trigonal CHf2 (P-31m) by SOGGA11 => ΔEf -0.80 eV/atom
MgZn3O4 (Amm2) by PBEsol+D3(BJ) => ΔEf -1.80 eV/atom